DFT results

a 2-atom Zn cluster on bare cubic TaN(100), distorted, lowest flat-lying form
functional: DFT (PBEsol)
remark: a soft, vacancy-free slab, unlike the real crystal
shortest Zn-Zn distance within the cluster: 2.48 Å
shortest distance to a surface N atom: 2.63 Å
net Bader charge on the cluster: -0.16 e
net Hirshfeld spin moment on the cluster: 0.0 μB
adhesion energy against the free cluster frozen in this shape (positive if bound): 1.85 eV